Simulation summary

[HSE] V_O + F near the interface of a-Al2O3 on a-InGaZnO4, 6.4 Å into the amorphous InGaZnO4 from interface 1 (remark: one site in one model; the defect moves or rebonds away from this site; a lower structure may be missing; not checked against measurements): E_b(F) referenced to F interstitial 6.3 Å inside a-InGaZnO4, bound > 0, E_F = E_V of a-InGaZnO4 = 0.62 eV, F binding energy relative to interstitial F 6.3 Å into a-InGaZnO4, positive if bound, E_F at midgap of a-InGaZnO4 = 0.62 eV